Calculated properties

elemental selenium (Se) [P3121], neutral F at an interstitial site, 27-atom cell, from the pure elements
functional: r²SCAN+rVV10
remark: doubtful: it includes the strain energy of another functional's geometry
ΔEf: -0.54 eV